First-principles data

cyclo[C(CHCH2)CHCHCHCH]* + * → cyclo[C(CHCH)CHCHCHCH]* + H* over Ru(0001) by RPBE//rev-vdW-DF2 (remark: not checked against measurements) → reaction energy at infinite separation of the adsorbed species -0.09 eV
reaction of adsorbed cyclo[CH(O)CHCHCHCHCH] with adsorbed O to adsorbed cyclo[CCHCH(O)CHCHCH] and OH on Mo(321) by RPBE//rev-vdW-DF2 (remark: not checked against measurements) → reaction energy at infinite separation of the adsorbed species 0.83 eV